Calculated properties

A sheet of CoBr2 (+1.5% biaxial strain in its plane) was studied in MS2, where its ionization energy equals 6.6 eV. In2AlP2As [P3m1] was studied in DFT (LDA), where its K0 equals 71 GPa.